Computed values

crystal, case, method, remark, transition level above valence band of 4H-SiC (+1/0) [eV], transition level above valence band of 4H-SiC (0/-1) [eV]
Ge on Si's site with added H near the interface of nitrided SiO2 on the polar faces of 4H-SiC, "4H-SiC (0001) Si-face/SiO2 after nitridation, interface 1, 3.2 Å into the 4H-SiC", TASK, one site in one model; a metastable level in HSE06; the same calculation in HSE06 missed its lab check, 1.90, 1.64